crystal, case, method, remark, result
MgO in the rock-salt structure with Be occupying 2 of the 16 Mg sites in the cell, "one quasi-random cell, (001) film clamped to the lattice of TiN, space group P1, pseudocubic axes a ≤ b", r²SCAN+rVV10, this method missed its lab check; r2SCAN+rVV10 missed a lab check of how strain shifts anatase's soft mode, Δε_soft/ε_ion along a 0.15; soft-mode dielectric strength normalised to the sum over all polar phonons (E ∥ c) 0.20
RP-structured Ba3Zr2O7, "(001) film at 0% biaxial strain, space group Cmcm, the ideal Ruddlesden-Popper cell's axes a ≤ b", GGA-PBEsol, the same calculation in r2SCAN+rVV10 missed its lab check; functionals give different space groups; r2SCAN+rVV10 missed a lab check of how strain shifts anatase's soft mode, Δε_soft/ε_ion along a 0.39; b-axis soft-mode contribution normalized to the b-axis ionic dielectric constant 0.39
rutile TiO2 with 2 Ti replaced by Nd and 1 oxygen vacancy in a supercell of 16 formula units, "lowest arrangement found, stress-free, space group P1, the ideal rutile cell's axes a ≤ b", DFT-LDA, "the same calculation in r2SCAN+rVV10 missed its lab check; the rutile cell is partly reconstructed; the rutile cell can't hold a distortion that may lower it; the cell is polar, so this may be a frozen ferroelectric's response; undoped rutile TiO2 comes out much too soft", Δε_soft/ε_ion along a 0.15
"(Ga, Nb) co-doped SrTiO3 perovskite (1 Ga and 1 Nb on Ti sites per 8 f.u.)", "lowest arrangement found, stress-free, space group P1, pseudocubic axes a ≤ b ≤ c", DFT-LDA, "the same calculation in r2SCAN+rVV10 missed its lab check; the cell is polar, so this may be a frozen ferroelectric's response; omits the quantum motion that keeps real SrTiO3 non-polar", Δε_soft/ε_ion along a 0.17
perovskite SrTiO3 with 1 C for Ti in 8 formula units, "stress-free, space group P1, pseudocubic axes a ≤ b ≤ c", r²SCAN+rVV10, "this method missed its lab check; the cell is polar, so this may be a frozen ferroelectric's response; omits the quantum motion that keeps real SrTiO3 non-polar", Δε_soft/ε_ion along a 0.20
perovskite-structured BaTiO3, "(111) film at -2% biaxial strain, space group R3m, pseudocubic axes a ≤ b ≤ c", r²SCAN+rVV10, "this method missed its lab check; the cell is polar, so this may be a frozen ferroelectric's response; r2SCAN+rVV10 missed a lab check of how strain shifts anatase's soft mode", Δε_soft/ε_ion along a 0.61; b-axis soft-mode contribution normalized to the b-axis ionic dielectric constant 0.61
anatase-structured TiO2–GeO2 ordered as a (001) superlattice, "1 and 1 cation planes in turn, stress-free, space group I-4m2, the ideal anatase cell's axes a ≤ b", GGA-PBEsol, the same calculation in r2SCAN+rVV10 missed its lab check, Δε_soft/ε_ion along a 0.53; b-axis soft-mode contribution normalized to the b-axis ionic dielectric constant 0.53